First-principles data

crystal; symmetry; system; functional; result
Rb2GeBr2I2; I4/mmm; -; DFT-r2SCAN; "elastic stiffness coefficient c13 6.18 GPa; elastic stiffness coefficient c33 28.72 GPa; elastic stiffness coefficient c44 3.57 GPa; ν_VRH 0.299; longitudinal wave speed c_L in a polycrystal 2.589 km/s; v_t (polycrystal) 1.387 km/s"
AlCoIrMn; P4/nmm, tetragonal; -; DFT-PBEsol; "elastic stiffness coefficient c13 181.9 GPa; elastic stiffness coefficient c33 305.3 GPa; elastic stiffness coefficient c44 136.1 GPa; largest local magnetic moment (spin contribution) 2.994 Bohr magnetons; orbital contribution to the magnetic moment of the most magnetic element 0.048 Bohr magnetons; ν_VRH 0.310"
Al6As5Sb; R3, rhombohedral; -; DFT-PBEsol; "elastic stiffness coefficient c13 34.15 GPa; elastic stiffness coefficient c33 139.3 GPa; elastic stiffness coefficient c44 29.00 GPa; ν_VRH 0.276; H_V (empirical estimate) 5.415 GPa; longitudinal wave speed c_L in a polycrystal 5.513 km/s"
BeCdHgTe3; P3m1, trigonal; -; DFT-r2SCAN; "elastic stiffness coefficient c13 30.06 GPa; elastic stiffness coefficient c33 88.59 GPa; elastic stiffness coefficient c44 15.69 GPa; ν_VRH 0.330; longitudinal wave speed c_L in a polycrystal 3.264 km/s; v_t (polycrystal) 1.643 km/s"
InO6SbSc2; R3, rhombohedral; -; DFT-PBEsol; "elastic stiffness coefficient c13 91.73 GPa; elastic stiffness coefficient c33 164.8 GPa; elastic stiffness coefficient c44 61.87 GPa; ν_VRH 0.315; longitudinal wave speed c_L in a polycrystal 6.291 km/s; v_t (polycrystal) 3.268 km/s"
Fe2I2O4Sr3; I4/mmm, tetragonal; -; DFT-PBEsol; "elastic stiffness coefficient c13 10.79 GPa; elastic stiffness coefficient c33 21.10 GPa; elastic stiffness coefficient c44 9.54 GPa; largest local magnetic moment (spin contribution) 2.835 Bohr magnetons; ν_VRH 0.201; longitudinal wave speed c_L in a polycrystal 3.330 km/s"
Co4NiPt; P-6m2, hexagonal; -; DFT-r2SCAN; "elastic stiffness coefficient c13 128.5 GPa; elastic stiffness coefficient c33 397.4 GPa; elastic stiffness coefficient c44 89.79 GPa; largest local magnetic moment (spin contribution) 2.003 Bohr magnetons; ν_VRH 0.289; longitudinal wave speed c_L in a polycrystal 5.699 km/s"
AgSc4AlSe8; P-42m; -; DFT-PBEsol; "elastic stiffness coefficient c13 21.04 GPa; elastic stiffness coefficient c33 27.30 GPa; elastic stiffness coefficient c44 2.31 GPa; ν_VRH 0.418; longitudinal wave speed c_L in a polycrystal 2.684 km/s; v_t (polycrystal) 1.009 km/s"
Sc3FeS6; R-3; -; DFT-PBEsol; "elastic stiffness coefficient c13 73.35 GPa; elastic stiffness coefficient c33 133.7 GPa; elastic stiffness coefficient c44 27.35 GPa; largest local magnetic moment (spin contribution) 1.101 Bohr magnetons; ν_VRH 0.359; longitudinal wave speed c_L in a polycrystal 5.842 km/s"
Br6Li2Ti; P-31m, trigonal; -; rev-vdW-DF2; "elastic stiffness coefficient c13 4.51 GPa; elastic stiffness coefficient c33 26.04 GPa; elastic stiffness coefficient c44 5.20 GPa; ν_VRH 0.252"
AlGePS; P3m1, trigonal; -; rev-vdW-DF2; "elastic stiffness coefficient c13 13.73 GPa; elastic stiffness coefficient c33 32.24 GPa; elastic stiffness coefficient c44 10.70 GPa; ν_VRH 0.237"
Co3Ta; I4/mmm, tetragonal; on the lattice of TaIr3; DFT-PBEsol; "elastic stiffness coefficient c13 46.14 GPa; elastic stiffness coefficient c33 80.42 GPa; elastic stiffness coefficient c44 65.96 GPa; largest local magnetic moment (spin contribution) 1.240 Bohr magnetons; ν_VRH 0.205; longitudinal wave speed c_L in a polycrystal 3.567 km/s"
InSnSb; I4mm; -; DFT-r2SCAN; "elastic stiffness coefficient c13 10.27 GPa; elastic stiffness coefficient c33 41.41 GPa; elastic stiffness coefficient c44 3.59 GPa; ν_VRH 0.347; longitudinal wave speed c_L in a polycrystal 2.400 km/s; v_t (polycrystal) 1.161 km/s"
AlCu2; I4/mmm, tetragonal; on the lattice of Ni2Al; DFT-HSE06; "elastic stiffness coefficient c13 204.4 GPa; elastic stiffness coefficient c33 199.2 GPa; elastic stiffness coefficient c44 159.0 GPa; v_t (polycrystal) 2.938 km/s; elastic Debye temperature θ_D 439.1 K"
Fe2LaPb; P6_3/mmc, hexagonal; -; DFT (LDA); "elastic stiffness coefficient c13 44.04 GPa; elastic stiffness coefficient c33 97.49 GPa; elastic stiffness coefficient c44 30.87 GPa; largest local magnetic moment (spin contribution) 1.701 Bohr magnetons; orbital contribution to the magnetic moment of the most magnetic element 0.069 Bohr magnetons; ν_VRH 0.361"
AlNbPd2; P4/mmm, tetragonal; -; DFT-PBEsol; "elastic stiffness coefficient c13 168.1 GPa; elastic stiffness coefficient c33 257.6 GPa; elastic stiffness coefficient c44 119.5 GPa; ν_VRH 0.321; longitudinal wave speed c_L in a polycrystal 5.691 km/s; v_t (polycrystal) 2.924 km/s"